orthorhombic Co8 Nb1 Ta2 Ti1 in Pmm2, no. 25, neutral Co vacancy (VCo) (site 3 of 4), 24-atom supercell, elemental reference states by r2SCAN+rVV10 (remark: doubtful: it includes the strain energy of another functional's geometry) -> defect formation energy 2.33 eV
tetragonal Ir3 Ru1 in P4/mmm, no. 123, neutral Ir vacancy (VIr) (next to 12 Ir), supercell of 32 atoms, under iridium-rich conditions by LDA (remark: doubtful: it includes the strain energy of another functional's geometry) -> defect formation energy 2.95 eV